DFT results

amorphous In-Ga-Zn oxide (In:Ga:Zn = 2:1:2), Zn atom (bonded to 4 O; 2.53 Å from the defect) at interstitial H (charge +1; as a hydroxyl; nearest metals Zn at 2.5 Å, In at 2.6 Å, In at 2.7 Å, Zn at 2.9 Å and In at 3.1 Å)
functional: LAK on r2SCAN geometries
remark: such values missed their lab check; a learned potential made the glass
⁶⁷Zn quadrupole coupling C_Q (eQV_zz/h): -16.3 MHz

a-Ga-Zn-O (cation ratio Ga:Zn = 1:5), Zn atom (bonded to 5 O at 1.88 to 2.36 Å), quenched structure 4, no defects
functional: HSE06 on r2SCAN geometries
remark: such values missed their lab check; a learned potential made the glass
⁶⁷Zn quadrupole coupling C_Q (eQV_zz/h): -40.8 MHz

a-In-Zn-O (cation ratio In:Zn = 1:5), Zn atom (bonded to 4 O; 3.52 Å from the defect) at an O vacancy holding two H (charge 0; as two H on metals; the missing O was bonded to 4 Zn; nearest metals Zn at 1.9 Å, Zn at 1.9 Å, Zn at 2.3 Å, Zn at 2.4 Å and Zn at 3.1 Å)
functional: LAK on r2SCAN geometries
remark: such values missed their lab check; a learned potential made the glass; the sign means little, as η is near 1
⁶⁷Zn quadrupole coupling C_Q (eQV_zz/h): 14.5 MHz

a-Ga-Zn-O (cation ratio Ga:Zn = 1:1), Zn atom (bonded to 4 O at 1.86 to 2.00 Å), quenched structure 4, no defects
functional: r2SCAN
remark: such values missed their lab check; a learned potential made the glass
⁶⁷Zn quadrupole coupling C_Q (eQV_zz/h): -13.8 MHz
η (EFG): 0.64

amorphous In-Ga-Zn-O (In:Ga:Zn = 3:1:1), Zn atom (bonded to 4 O; 3.67 Å from the defect) at an O vacancy (charge 0; the missing O was bonded to 3 In; nearest metals In at 1.7 Å, In at 1.9 Å, In at 2.0 Å, In at 3.6 Å and Zn at 3.7 Å)
functional: r2SCAN
remark: such values missed their lab check; a learned potential made the glass
⁶⁷Zn quadrupole coupling C_Q (eQV_zz/h): 27.6 MHz
η (EFG): 0.45

amorphous In-Ga-Zn oxide (In:Ga:Zn = 1:4:1), Zn atom (bonded to 4 O; to 5 O without the defect; 3.83 Å from the defect) at an O vacancy (charge 0; the missing O was bonded to 2 Ga and 1 Zn; nearest metals Ga at 1.6 Å, Zn at 1.7 Å, Ga at 2.2 Å, Ga at 2.6 Å and In at 3.3 Å)
functional: LAK on r2SCAN geometries
remark: such values missed their lab check; a learned potential made the glass
⁶⁷Zn quadrupole coupling C_Q (eQV_zz/h): 22.2 MHz

a-Ga-Zn-O (cation ratio Ga:Zn = 1:2), Zn atom (bonded to 3 O at 1.87 to 1.92 Å), quenched structure 7, no defects
functional: r2SCAN
remark: such values missed their lab check; a learned potential made the glass
⁶⁷Zn quadrupole coupling C_Q (eQV_zz/h): 51.0 MHz
η (EFG): 0.11

amorphous In-Ga-Zn-O (In:Ga:Zn = 3:2:1), Zn atom (bonded to 4 O at 1.88 to 2.19 Å), quenched structure 7, no defects
functional: r2SCAN
remark: such values missed their lab check; a learned potential made the glass
⁶⁷Zn quadrupole coupling C_Q (eQV_zz/h): 32.1 MHz
η (EFG): 0.69